[HSEsol] Ba2P2S6 (barium hexathiodiphosphate(IV)) (P21/c): net spin moment = 0.00 μB per atom
[DFT (r2SCAN)] AcPtSi (I41md): net spin moment = 0.00 μB per atom
[DFT (r2SCAN)] ZrV2O7 (zirconium pyrovanadate) (P63/mmc): net spin moment = 0.00 μB per atom
[r2SCAN+U] K2VO(P2O7) (P4bm): net spin moment = 0.00 μB per atom
[DFT (r2SCAN)] RbAgHgF6 (F-43m) (remark: the magnetic order is undecided): net spin moment = 0.04 μB per atom
[DFT (r2SCAN)] CoNiGa2 (P4/mmm): net spin moment = 0.21 μB per atom
[DFT (r2SCAN)] Ca2Ir3Pt6B6 (P6/mmm): net spin moment = 0.00 μB per atom
[DFT (r2SCAN)] ZrCo4P2 (P42/mnm): net spin moment = 0.00 μB per atom